Computed values

Compound	System	Functional	Remark	Initial-state contribution to the Zn 1s binding energy shift from the average over Zn atoms in the defect-free film [eV]	Initial-state chemical shift of the Zn 1s XPS binding energy from the same atom's defect-free value [eV]
reduced-density amorphous InGaZnO₄ (ρ = 4.75 g cm⁻³)	Zn atom (with a share of the trapped electrons; neighbours O at 1.93, 1.94 and 2.03 Å; nearest metal In at 2.64 Å; 1.99 Å from the defect) at an O vacancy holding one H (charge -1; as H on metal; the missing O was bonded to 1 In, 1 Ga and 1 Zn; nearest metals In at 2.0 Å, Zn at 2.0 Å, Ga at 2.0 Å, Ga at 3.0 Å and Zn at 3.7 Å)	r2SCAN	not checked against measurements; a learned potential made the glass; it may ionize in a larger cell; metals trap two of the electrons, and in HSE06 such forms are almost never as stable as charge +1; without the cell's charged background, about 0.2 eV higher per unit of positive charge; with the core hole its sign may differ	-0.08	0.44